When a Zn atom (neighbours O at 1.87, 1.92, 1.94 and 2.13 Å; nearest metal Zn at 3.05 Å) in amorphous form of InGaZnO<sub>4</sub> (defect-free, quenched sample 8) is calculated with LAK ΔSCF on r2SCAN geometries (remark: not checked against measurements; a learned potential made the glass), the Zn 2p binding energy relative to the average for zinc in the defect-free film is -0.50 eV.